First-principles data

Crystal; Space group; Method; Remark; Result
PNTe; P-1; r2SCAN+rVV10; -; volume 21 Å³ per atom
FeRu₃(110) slab; Pm3̄m; r²SCAN; -; surface energy 2.8 J/m²
LaCoSi₂; Cmcm; r²SCAN; -; bulk modulus 106 GPa
HoCrTeO₆; P3̄1c; r2SCAN+U; 4f moments left out; "largest atomic moment 2.42 μB; magnetisation 0.00 T; lead of parallel spins over the best other order -6 meV per magnetic atom"
Ti₅MoC₂N₄; P3̄m1; r²SCAN; -; "shear modulus 208 GPa; Young's modulus 506 GPa"
InTi₄O₄; C2/m; r²SCAN; the magnetic order is undecided; "largest atomic moment 0.09 μB; magnetisation 0.01 T; size of the spin polarisation at Fermi level 24 %; lead of parallel spins over the best other order 0.7 meV per magnetic atom"
CuRu2OI6; Immm; r2SCAN+rVV10; -; volume 31 Å³ per atom
Sr₂GeO₃; P2₁/c; PET-MAD, harmonic, on a structure that the potential relaxed and DFT didn't; -; "lowest optical phonon at Γ (negative if imaginary) by a learned potential 50 cm⁻¹; highest phonon at Γ without the LO shift by a learned potential 653 cm⁻¹; lowest phonon among the waves that double the cell (negative if imaginary) by a learned potential 39 cm⁻¹; most imaginary phonon (negative, or 0 if there is none) by a learned potential 0 cm⁻¹; top of the phonon spectrum by a learned potential 656 cm⁻¹; mean phonon frequency by a learned potential 262 cm⁻¹"